surface reaction MoF6_ads → MoF5_ads + F_ads on Mo(110) with 10.7 × 10¹⁴ cm⁻² of preadsorbed NH, 1.12 nm² surface supercell; optB88-vdW//rev-vdW-DF2 (remark: the same calculation in rev-vdW-DF2 missed its lab check on clean surfaces' barriers; DFT didn't follow the whole path; the clean surface's value is doubtful; it binds differently on the clean surface); TS energy shift, covered minus clean surface, gas-referenced: 0.29 eV
bond cleavage in CH3OH* yielding CH2OH* and H* on the (0001) facet of Ru after preadsorption of 1.3 C5H4Et per nm², 1.59 nm² surface supercell; RPBE//rev-vdW-DF2 (remark: the clean surface's cell may differ in width); TS energy shift, covered minus clean surface, gas-referenced: 0.27 eV